Calculated properties

Ag₃TaSe₂S₂ in Cmm2 / r2SCAN+rVV10 / electron effective mass: 0.72 m_e